Computed values

When Br₆IrLiRb₂ (space group P3̄m1, trigonal) is calculated with hybrid DFT (HSE06), the c33 is 22.69 GPa, the c44 is 1.31 GPa, the Poisson's ratio (Voigt–Reuss–Hill average) is 0.320, the polycrystalline P-wave velocity is 1.873 km/s, the transverse elastic wave velocity in the polycrystal is 0.965 km/s and the Debye temperature ΘD from the average sound velocity is 101.7 K.
We ran MS-B86bl on Ag₂AsGaO₄ (space group P3̄m1, trigonal) and found that its mean atomic volume is 13.4 Å³/atom.
When SnGe2Si (space group Pmm2) is calculated with DFT (r2SCAN), the a-axis length is 4.115 Å, the b is 4.134 Å, the unit-cell edge length c is 5.867 Å, the theoretical density is 4.859 g/cm³, the mean nearest-neighbor separation is 2.493 Å and the mean interatomic distance between silicon and its 2 nearest neighbouring atoms is 2.452 Å.
When Al₂SSeTe (space group Cc, monoclinic) is calculated with SCAN0, the calculated direct gap Eg,dir is 4.226 eV.
When L12 InNi₃ (-2.4% uniaxial deformation along [001]) is calculated with DFT-PBEsol, the mean atomic volume is 12.4 Å³/atom.
When I₂Li₄O (space group I4/mmm, tetragonal) (keeping the Li₄OBr₂ lattice) is calculated with DFT (LDA), the static dielectric constant is 9.2.
When Sb₂Sc₃Se (space group P3̄m1, trigonal) (keeping the Y₃Sb₂Se lattice) is calculated with WC, the N(E) within ~0.2 eV of EF is 0.512 states/eV per atom.
We ran hybrid DFT (HSE06) on LuAuGe (space group P63mc) and found that its N(E) within ~0.2 eV of EF is 0.113 states/eV per atom.